Ca2Pd2In3 (C2/m), (100) surface, 9.5 Å film by r2SCAN+D3(BJ)-ATM → density of states within about 0.2 eV of the Fermi energy 0.546 states/eV per atom
Co2 Si2 Zr1 (I4/mmm, #139), Pd atom occupying a Co lattice site, 1/10 substitution by PBEsol → ΔE<sub>sub</sub> 0.4 eV
Hf3 Si2 (P4/mbm, #127), Pt atom occupying a Si lattice site, 1/12 substitution by PBEsol → ΔE<sub>sub</sub> 0.5 eV
Al4 Mo9 Nb3 (P-4m2, #115), neutral Mo-site vacancy (site 3 of 3), 32-atom cell, chemical potentials of the pure elements by LAK (remark: doubtful: it includes the strain energy of another functional's geometry) → E<sub>f</sub> 2.5 eV
C5 V2 Zr3 (R-3m, #166) by PBEsol (remark: doubtful: the cell's symmetry or starting geometry may have kept it from a lower structure) → density of states within about 0.4 eV of the Fermi energy 0.387 states/eV per atom
Al1 In1 S2 (C2, #5) by r²SCAN → calculated bandgap 2.1 eV
Ba2 Cu1 Ge2 O7(100) slab (P-42<sub>1</sub>m, #113), film thickness 12.7 Å by PBEsol+U → net magnetic moment μ 0.1 μB/atom
As1 Au3 Ba2 Sn4 (P-4m2, #115), neutral Au interstitial, 30-atom simulation cell by r²SCAN (remark: doubtful: a label or description may not fit the structure that was computed) → largest host-atom relaxation distance 2.711 Å
Mo1 Ta1 W1(100) slab (Fmm2, #42), film thickness 7.9 Å by r2SCAN+rVV10 (remark: doubtful: it includes the strain energy of another functional's geometry) → surface energy per unit area 4.0 J/m2
Sc3SiC (Pm-3m), Ni substituting for Si, 1 in 7 by r²SCAN → lattice parameter a 4.423 Å, average distance from the impurity site to the 12 nearest atoms 3.071 Å, atomic volume change ΔΩ/Ω<sub>0</sub> 0.314 %
beta-vanadium(V) oxide, Br atom occupying an O lattice site (site 5 of 5), 1/20 substitution by HSE06+D3(BJ) → calculated largest energy gap near the Fermi level 1.342 eV, calculated HOMO-LUMO gap 0.000 eV, net μ<sub>spin</sub> per cell 1 μ_B, largest on-site spin moment 0.287 μ_B; vs observed: undoped V2O5 (Pmmn): band gap 2.34 eV
Ni8Cu2Au (C2/m) by EAM (force field) → incompressibility 154 GPa
MgCoZn12 (C2/m), (110) surface, 11.7 Å film by r²SCAN → surface energy per unit area 1.2 J/m2
Al1 As4 In5 P2 (P1, #1) by r²SCAN → electron band mass 0.06 m_e
LaMnGe (P4/nmm), In substituting for Ge, 1 in 8 by PBEsol → density of states within about 0.4 eV of the Fermi energy 0.979 states/eV per atom, degree of spin polarisation around E<sub>F</sub> -38.20 %, net μ<sub>spin</sub> per cell 14.63 μ_B, largest on-site spin moment 2.132 μ_B
Nb24Te7Br (R3), close pair by r²SCAN → minimum distance between the two bromine atoms 4.733 Å
Mn1 Pt5 (Cmmm, #65) by PET-OMat-S (machine-learned potential) → incompressibility 191 GPa
Ag1 Au2 Cu1 Sn2(110) slab (Cmme, #67), film thickness 5.3 Å by PBEsol → density of states within about 0.2 eV of the Fermi energy 0.384 states/eV per atom
Cu7 Ni3 (C2/m, #12) by EAM (force field) → V/N 12 Å³/atom
Ag1 K2 Rb3 Sb2 (R-3m, #166), neutral Sb-site vacancy, 32-atom simulation cell by r²SCAN → average outward relaxation of the first-neighbor shell around the defect -2.658 Å, largest host-atom relaxation distance 2.658 Å
In1 Mg2 Na1 Se4 (I-42m, #121) by PBEsol → elastic-constant Debye temperature T<sub>D</sub> 186.5 K
CuO (cupric oxide) (Fm-3m, #225) by SevenNet-l3i5 (machine-learned potential) → incompressibility 172 GPa
Ti3VC2P2 (P3m1) by PET-MAD-S 1.6 (machine-learned potential) → incompressibility 187 GPa
Co2Ni3Al2 (C2/m) by HSE06 → density of states within about 0.4 eV of the Fermi energy 0.307 states/eV per atom, degree of spin polarisation around E<sub>F</sub> -18.37 %, largest on-site spin moment 2.032 μ_B
Au5 Pd4(110) slab (I4/mmm, #139), film thickness 12.0 Å by r²SCAN → WF 5.3 eV
Co1 Ni3 Pt1(11-20) slab (R3m, #160), film thickness 3.9 Å by PBEsol → mean NN distance 2.353 Å, distance between the top and bottom atomic planes of the slab 2.724 Å, shortest interatomic distance 2.177 Å
Ba3Al2Ge4 (C2/m) by PBEsol → incompressibility 47 GPa
Cu2 Hg1 Se2 Si1 Te2 (Fmm2, #42), neutral antisite Hg on the Si sublattice, 32-atom simulation cell by r²SCAN → average outward relaxation of the first-neighbor shell around the defect 0.256 Å, largest host-atom relaxation distance 0.396 Å
Fe1 La2 O6 Sc1 (P-1, #2), neutral interstitial Li atom, 30-atom cell, chemical potentials of the pure elements by HSE06 (remark: not the ground state; doubtful: it includes the strain energy of another functional's geometry) → E<sub>f</sub> 1.5 eV
Y8ZnP3Te4 (R-3m), Se substituting for P, 1 in 6 by r2SCAN+SOC → density of states within about 0.4 eV of the Fermi energy 0.401 states/eV per atom
Al1 Ga4 P1 Sb4 (R3m, #160) by HSE06 → density of states within about 0.2 eV of the Fermi energy 0.021 states/eV per atom
C1 Ge7 Si4 (Cm, #8), neutral antisite Si on the Ge sublattice (site 5 of 7), 36-atom cell, chemical potentials of the pure elements by r2SCAN+SOC (remark: doubtful: it includes the strain energy of another functional's geometry) → E<sub>f</sub> -0.1 eV